Calculated properties

At the HSE06 level, a neutral vacancy on the Ag sublattice (site 3 of 4) in Pt<sub>3</sub>Ag<sub>2</sub> (space group P1) (30-atom host supercell) shows a density of states within about 0.4 eV of the Fermi level of 0.605 states/eV per atom.
At the r2SCAN level, Cu incorporated on the Ni sublattice (site 1 of 2) in Hf<sub>2</sub>TiPd<sub>2</sub>Ni<sub>2</sub>Sb<sub>4</sub> (space group P1) (1/6 substitution) shows a density of states within about 0.4 eV of the Fermi level of 0.390 states/eV per atom.
At the HSE06 level, Ag incorporated on the Ti sublattice in B2 TiRu (1/16 substitution) shows a density of states within about 0.4 eV of the Fermi level of 0.253 states/eV per atom.
At the v2-sregTM level, Ti<sub>4</sub>Fe<sub>2</sub>Ir<sub>4</sub>Pd<sub>2</sub>Zn<sub>3</sub>Ga (space group Fmm2) shows a density of states within about 0.4 eV of the Fermi level of 0.303 states/eV per atom.
According to HISS, Ga incorporated on the Au sublattice in LaAu<sub>2</sub>ZnAl<sub>2</sub> (space group C2/m) (1/8 substitution) has a density of states within about 0.4 eV of the Fermi level of 0.322 states/eV per atom.
At the rev-vdW-DF2 level, BaTeS (space group P2<sub>1</sub>/m) shows a density of states within about 0.4 eV of the Fermi level of 0.158 states/eV per atom.
At the AM05 level, a neutral Au vacancy in ZrAuCu4 (space group F-43m) (24-atom cell) shows a density of states within about 0.4 eV of the Fermi level of 0.478 states/eV per atom.
At the HSE06 level, C substituting for N (site 2 of 2) in Sc4ZnN3 (space group P63/mmc) (16.7% C) shows a density of states within about 0.4 eV of the Fermi level of 0.264 states/eV per atom.
According to r2SCAN+D3(BJ)-ATM, a neutral vanadium-on-Hf antisite defect in HfZrVS<sub>6</sub> (space group R3) (36-atom host supercell) (remark: doubtful: the average over energy may be far from the value at the Fermi level itself, and can even change the other way) has a density of states within about 0.4 eV of the Fermi level of 0.337 states/eV per atom.
According to r2SCAN, a neutral vacancy on the Y sublattice in La<sub>2</sub>YSc (space group Cm) (36-atom host supercell) has a density of states within about 0.4 eV of the Fermi level of 1.362 states/eV per atom.
At the r2SCAN+rVV10 level, TaMoCo<sub>4</sub>Pt<sub>2</sub> (space group Amm2) shows a density of states within about 0.4 eV of the Fermi level of 0.552 states/eV per atom, a spin polarisation near the Fermi level of 8.67 % and a largest spin moment on one atom of 1.231 μB.
According to PBEsol, Co incorporated on the Cr sublattice in HfNbCr<sub>4</sub> (space group F-43m) (1/16 substitution) has a density of states within about 0.4 eV of the Fermi level of 0.957 states/eV per atom.
At the r2SCAN level, C49-TiSi<sub>2</sub> shows a density of states within about 0.4 eV of the Fermi level of 0.265 states/eV per atom.
According to HSE12s, Hf substituting for Zr in Zr3Ti3Sn2Si (space group P-62m) (1 in 9) has a density of states within about 0.4 eV of the Fermi level of 0.440 states/eV per atom.
At the HSE06 level, a sheet of OsO2Cl2 shows a density of states within about 0.4 eV of the Fermi level of 0.569 states/eV per atom.
According to r2SCAN, Ti substituting for Zr in ScZrPd6 (space group P4/mmm) (1 in 4) (remark: doubtful) has a density of states within about 0.4 eV of the Fermi level of 0.338 states/eV per atom.